r2SCAN ΔSCF on HSE06 geometries predicts that a Si atom (bonded to 4 O at 1.60 to 1.63 Å; 6.2 Å into the amorphous SiO2 from the interface) in a stack of SiO₂/Si(110) system with nitrogen incorporation (remark: atoms' shifts narrowly missed their lab check; one small model of the interface; the frozen core made Si's shifts 12% too large in test molecules; includes this model's interface dipole) has a ΔEB(Si 2p) referenced to the average line position inside the silicon of 4.02 eV.